Calculated properties

| compound | space group | case | theory | remark | result |
|---|---|---|---|---|---|
| BaLaTi2N5 (barium lanthanum titanium nitride) | No. 123 | - | LAK | - | density of electronic states g(E) within roughly 0.2 eV on either side of the Fermi level 0.569 states/eV per atom |
| ScIr2Al intermetallic | No. 225 | - | HSE06 hybrid DFT | - | density of electronic states g(E) within roughly 0.2 eV on either side of the Fermi level 0.035 states/eV per atom |
| AuNiS2 | P2/c | - | optPBE-vdW | - | density of electronic states g(E) within roughly 0.2 eV on either side of the Fermi level 0.582 states/eV per atom |
| TaZnAl2 intermetallic | No. 123 | - | r2SCAN meta-GGA | - | density of electronic states g(E) within roughly 0.2 eV on either side of the Fermi level 0.387 states/eV per atom; ⟨v_F⟩ 6.608 10⁵ m/s; polycrystalline shear modulus in the Voigt-Reuss-Hill approximation 84.69 GPa; Hill Young's modulus E_H 211.5 GPa; relative energy vs. the I4/mmm polymorph 20.41 meV atom⁻¹; Poisson's ratio (Hill) 0.248 |
| Ti6FeGa2 | P-62m | - | r2SCAN+rVV10 | - | density of electronic states g(E) within roughly 0.2 eV on either side of the Fermi level 1.134 states/eV per atom |
| LaY2Co2B2O3 | No. 139 | +1% isotropic strain within the (001) plane | r2SCAN+rVV10 | - | density of electronic states g(E) within roughly 0.2 eV on either side of the Fermi level 0.291 states/eV per atom |
| YWO4 (yttrium tungsten oxide) | No. 65 | +1.5% isotropic strain within the (010) plane | r2SCAN meta-GGA | - | density of electronic states g(E) within roughly 0.2 eV on either side of the Fermi level 0.407 states/eV per atom; energy relative to the unstrained structure 9.041 meV atom⁻¹; mean in-plane stress (negative in compression) 7.510 GPa |
| WAs (tungsten arsenide) | No. 62 | +3% isotropic strain within the (001) plane | DFT (PBEsol) | - | density of electronic states g(E) within roughly 0.2 eV on either side of the Fermi level 0.459 states/eV per atom; energy relative to the unstrained structure 20.34 meV atom⁻¹; mean in-plane stress (negative in compression) 6.369 GPa |
| Mg5Cu3 | Cmmm | - | DFT-LDA | - | density of electronic states g(E) within roughly 0.2 eV on either side of the Fermi level 0.302 states/eV per atom |
| In4N2AsSb | P-4m2 | - | GAM | - | density of electronic states g(E) within roughly 0.2 eV on either side of the Fermi level 0.252 states/eV per atom |
| Mo3IrN (molybdenum iridium nitride) | No. 221 | - | r2SCAN meta-GGA | - | density of electronic states g(E) within roughly 0.2 eV on either side of the Fermi level 0.859 states/eV per atom; polycrystalline shear modulus in the Voigt-Reuss-Hill approximation 167.1 GPa; Hill Young's modulus E_H 426.5 GPa; elastic constant C11 618.7 GPa; elastic constant C12 166.8 GPa; elastic constant C44 136.4 GPa |
| TiRuRhTl | F-43m | on the lattice of TiRuRhAl | MS2 | - | density of electronic states g(E) within roughly 0.2 eV on either side of the Fermi level 0.149 states/eV per atom |
| Ni4PtAl5 | P4/mmm | - | MS-PBEl | - | density of electronic states g(E) within roughly 0.2 eV on either side of the Fermi level 0.403 states/eV per atom |
| Zr3AlO (zirconium aluminum oxide) | No. 63 | - | HSE06 hybrid DFT | - | density of electronic states g(E) within roughly 0.2 eV on either side of the Fermi level 0.416 states/eV per atom |
| Hf4AuZnC2 (hafnium gold zinc carbide) | No. 187 | - | DFT (PBEsol) | - | density of electronic states g(E) within roughly 0.2 eV on either side of the Fermi level 0.582 states/eV per atom |
| Lu6Al2O | Fm-3m | - | TM | - | density of electronic states g(E) within roughly 0.2 eV on either side of the Fermi level 0.798 states/eV per atom |
| CaRu2S5O | No. 8 | - | M11-L | - | density of electronic states g(E) within roughly 0.2 eV on either side of the Fermi level 0.398 states/eV per atom |
| Mn3Al2Ge (manganese aluminum germanide) | No. 65 | - | r2SCAN meta-GGA | - | density of electronic states g(E) within roughly 0.2 eV on either side of the Fermi level 0.428 states/eV per atom; DOS spin polarization near E_F -24.16 %; largest atomic spin magnetic moment 2.830 μ_B; orbital part of the moment on the most strongly magnetic element 0.017 μ_B |
| LaPtPb2Si | I4mm | -1.2% uniaxial strain along [110] | r2SCAN meta-GGA | - | density of electronic states g(E) within roughly 0.2 eV on either side of the Fermi level 0.276 states/eV per atom; energy relative to the unstrained structure 0.799 meV atom⁻¹; axial stress under uniaxial loading (tensile positive) -0.937 GPa |
| AlBPSb | No. 6 | -3% biaxial (001) strain at constant perpendicular cell length | HSE06 hybrid DFT | doubtful: the k-mesh, or the interpolation on it, may be too coarse | density of electronic states g(E) within roughly 0.2 eV on either side of the Fermi level 0.104 states/eV per atom |
| AlB2-type WB2 | P6/mmm | - | r2SCAN meta-GGA | - | density of electronic states g(E) within roughly 0.2 eV on either side of the Fermi level 0.443 states/eV per atom; ⟨v_F⟩ 7.521 10⁵ m/s; polycrystalline shear modulus in the Voigt-Reuss-Hill approximation 161.5 GPa; Hill Young's modulus E_H 419.3 GPa; elastic constant C11 648.6 GPa; elastic constant C12 153.6 GPa |
| Zr2TiWN4 (zirconium titanium tungsten nitride) | No. 12 | -1.5% isotropic strain within the (100) plane | r2SCAN meta-GGA | - | density of electronic states g(E) within roughly 0.2 eV on either side of the Fermi level 0.295 states/eV per atom; energy relative to the unstrained structure 7.656 meV atom⁻¹; mean in-plane stress (negative in compression) -7.209 GPa |
| MoAu5 intermetallic | No. 65 | at the lattice parameters of MoRh5 | DFT (PBEsol) | - | density of electronic states g(E) within roughly 0.2 eV on either side of the Fermi level 0.936 states/eV per atom; DOS spin polarization near E_F 2.33 %; polycrystalline shear modulus in the Voigt-Reuss-Hill approximation 67.49 GPa; Hill Young's modulus E_H 193.7 GPa; largest atomic spin magnetic moment 0.526 μ_B; Poisson's ratio (Hill) 0.435 |
| SnV2S5Te | No. 156 | +0.5% isotropic strain within the (0001) plane | rev-vdW-DF2 | - | density of electronic states g(E) within roughly 0.2 eV on either side of the Fermi level 0.505 states/eV per atom; DOS spin polarization near E_F -52.61 %; largest atomic spin magnetic moment 0.709 μ_B; energy relative to the unstrained structure 0.547 meV atom⁻¹; mean in-plane stress (negative in compression) 0.867 GPa |
| TaCo4Cu | F-43m | +4.5% biaxial strain in the (001) plane, other dimensions held | DFT (PBEsol) | - | density of electronic states g(E) within roughly 0.2 eV on either side of the Fermi level 1.443 states/eV per atom; DOS spin polarization near E_F -56.39 %; largest atomic spin magnetic moment 0.986 μ_B; MAE (positive for easy axis) 0.015 meV atom⁻¹; magnetocrystalline anisotropy energy density (positive for an easy axis) 0.198 MJ/m³; orbital part of the moment on the most strongly magnetic element 0.076 μ_B |
| TaW2C2 (tantalum tungsten carbide) | No. 194 | - | DFT (PBEsol) | - | density of electronic states g(E) within roughly 0.2 eV on either side of the Fermi level 0.521 states/eV per atom |
| inverse Heusler Ti2FeGa | - | uniaxial strain ε = +2.4% along [111] | vdW-DF-C09 | - | density of electronic states g(E) within roughly 0.2 eV on either side of the Fermi level 1.648 states/eV per atom; ⟨v_F⟩ 1.461 10⁵ m/s |
| MnPdNiGa intermetallic | No. 119 | +1% isotropic strain within the (001) plane | DFT (PBEsol) | - | density of electronic states g(E) within roughly 0.2 eV on either side of the Fermi level 0.385 states/eV per atom; ⟨v_F⟩ 4.792 10⁵ m/s; DOS spin polarization near E_F 3.43 %; largest atomic spin magnetic moment 3.470 μ_B; MAE (positive for easy axis) -0.107 meV atom⁻¹; magnetocrystalline anisotropy energy density (positive for an easy axis) -1.321 MJ/m³ |
| UCoGa5 | P4/mmm | +1% biaxial strain in the (001) plane | r2SCAN+rVV10+SOC | - | density of electronic states g(E) within roughly 0.2 eV on either side of the Fermi level 0.641 states/eV per atom; energy relative to the unstrained structure 2.347 meV atom⁻¹; mean in-plane stress (negative in compression) 2.205 GPa |
| Ti3MoC3N | R3m | -2.25% biaxial strain in the (10-10) plane | HSE06 hybrid DFT | - | density of electronic states g(E) within roughly 0.2 eV on either side of the Fermi level 0.280 states/eV per atom |
| Ta3Ni4 | I4/mmm | +1.6% biaxial strain in the (110) plane | OFR2 | - | density of electronic states g(E) within roughly 0.2 eV on either side of the Fermi level 0.503 states/eV per atom |
| Ti3NbMo4 intermetallic | No. 123 | - | mBEEF | - | density of electronic states g(E) within roughly 0.2 eV on either side of the Fermi level 1.350 states/eV per atom |